Ta₄VPd (Amm2) by DFT-LDA => density of states N(E) averaged over approximately EF ± 0.4 eV 0.955 states/eV per atom
CoPdSi₄ (R3̄m), point defect V_Pd⁰, calculated in a cell of 24 atoms by rSCAN => density of states N(E) averaged over approximately EF ± 0.4 eV 0.260 states/eV per atom
L12 TaCo₃, point defect Sn_Co, 1/24 substitution by r2SCAN meta-GGA => substitution energy E_sub 1.00 eV
Sc₅SiSe₄ (I4/m), (100) facet, 8.6 Å thick by r2SCAN meta-GGA => E_vac − EF 3.06 eV
CsLiHgSe₂ (C2/m), point defect V_Se⁰, 30-site supercell, all Δμ = 0 relative to the elemental phases by r²SCAN+D3(BJ)-ATM => defect formation enthalpy ΔHf 1.67 eV
ZrPtSi (P6₃mc) by HSE06 hybrid DFT => density of states N(E) averaged over approximately EF ± 0.2 eV 0.184 states/eV per atom
CaIrNiP2 (I-4m2), (100) surface, 9.9 Å film by r²SCAN+rVV10 => calculated energy band gap 0.00 eV
Sc3TlB (Pm-3m), neutral Sc vacancy, 35-atom cell by DFT (PBEsol) => density of states N(E) averaged over approximately EF ± 0.4 eV 0.983 states/eV per atom